PBEsol on r2SCAN+rVV10 geometries predicts that a free-standing (001) film of 2 cation layers cut from α-PbO2-type (Pbcn) TiO2 (indexed on a 4.5 × 5.5 × 4.9 Å cell, bare) (remark: not checked against measurements; the film left that phase as it relaxed, and what it became depends on the search; these methods wrongly put other TiO2 phases below rutile) has a ΔE vs. bulk rutile (P42/mnm) of 609.4 meV per cation.